Within DFT (r2SCAN), FePdSi (P4/nmm) is found to have an electronic DOS at the Fermi energy of 0.23 per eV per atom.

Within DFT (r2SCAN), Sr3In3Sn8 (Immm) is found to have an electronic DOS at the Fermi energy of 0.46 per eV per atom.

Within DFT (r2SCAN), BaP2Pd2Sr (P-3m1) is found to have an electronic DOS at the Fermi energy of 0.50 per eV per atom.

Within DFT (r2SCAN), CCr2Ge2Sc2 (I4/mmm) is found to have an electronic DOS at the Fermi energy of 0.57 per eV per atom.

GeHf2Pt9 (P4/mmm) was studied in DFT (r2SCAN), where its electronic DOS at the Fermi energy equals 0.23 per eV per atom.

AcS (Fm-3m) was studied in r²SCAN+rVV10, where its electronic DOS at the Fermi energy equals 0.53 per eV per atom.

PtSbSn (P2/m) was studied in DFT (r2SCAN), where its electronic DOS at the Fermi energy equals 0.46 per eV per atom.

Ca8Rh3Ag2 (Cmmm) was studied in DFT (r2SCAN), where its electronic DOS at the Fermi energy equals 0.35 per eV per atom.

Within r²SCAN+rVV10, Br15RuZr6 (Im-3m) is found to have an electronic DOS at the Fermi energy of 0.45 per eV per atom.

Pt3Sc4Sn (R-3m) was studied in DFT (r2SCAN), where its electronic DOS at the Fermi energy equals 0.58 per eV per atom.

Within DFT (r2SCAN), Co15Ni2Zr2 (R-3m) is found to have an electronic DOS at the Fermi energy of 0.78 per eV per atom.

MnPt3Sc2Si4 (P-4m2) was studied in DFT (r2SCAN), where its electronic DOS at the Fermi energy equals 0.34 per eV per atom.

Cr2MnO8Pt (Cmmm) was studied in r²SCAN+U, where its electronic DOS at the Fermi energy equals 0.25 per eV per atom.

Within DFT (r2SCAN), Mg2YZn10 (Fmmm) is found to have an electronic DOS at the Fermi energy of 0.22 per eV per atom.

NiInHfS3 (P-1) was studied in DFT (r2SCAN), where its electronic DOS at the Fermi energy equals 0.18 per eV per atom.

Ga2NiSr3 (Pnma) was studied in DFT (r2SCAN), where its electronic DOS at the Fermi energy equals 0.87 per eV per atom.

Within DFT (r2SCAN), Ag5Al6Zn (C2/m) is found to have an electronic DOS at the Fermi energy of 0.32 per eV per atom.

As3CuIr4La2 (P-4m2) was studied in DFT (r2SCAN), where its electronic DOS at the Fermi energy equals 0.32 per eV per atom.

Fe3Ni2O24P6Sn (R3) was studied in r²SCAN+U, where its electronic DOS at the Fermi energy equals 0.27 per eV per atom.

BaLaPd4In2 (P-6m2) was studied in DFT (r2SCAN), where its electronic DOS at the Fermi energy equals 0.44 per eV per atom.

B7HoMo3 (Pnma) was studied in DFT (r2SCAN), where its electronic DOS at the Fermi energy equals 0.24 per eV per atom.

Ag3O12Pd4Y (Im-3) was studied in DFT (r2SCAN), where its electronic DOS at the Fermi energy equals 0.47 per eV per atom.

Within DFT (r2SCAN), AlCuGaMg3Y3 (P-6) is found to have an electronic DOS at the Fermi energy of 0.40 per eV per atom.

Ga6LaMn (P4/mmm) was studied in DFT (r2SCAN), where its electronic DOS at the Fermi energy equals 0.31 per eV per atom.

Ag2ZnInS4 (I-4) was studied in DFT (r2SCAN), where its electronic DOS at the Fermi energy equals 0.71 per eV per atom.

Within DFT (r2SCAN), Hf5MoN6 (C2/m) is found to have an electronic DOS at the Fermi energy of 0.37 per eV per atom.

Within DFT (r2SCAN), Y3RuIn5 (P-62m) is found to have an electronic DOS at the Fermi energy of 0.50 per eV per atom.

Within DFT (r2SCAN), Au5Pd6Zn (Cmmm) is found to have an electronic DOS at the Fermi energy of 0.30 per eV per atom.

Fe8Ni (I4/mmm) was studied in DFT (r2SCAN), where its electronic DOS at the Fermi energy equals 0.41 per eV per atom.

Within DFT (r2SCAN), VW (Cmmm) is found to have an electronic DOS at the Fermi energy of 0.94 per eV per atom.

IrNbTiW (F-43m) was studied in DFT (r2SCAN), where its electronic DOS at the Fermi energy equals 0.30 per eV per atom.

Ag9AlZn2 (P4/mmm) was studied in DFT (r2SCAN), where its electronic DOS at the Fermi energy equals 0.27 per eV per atom.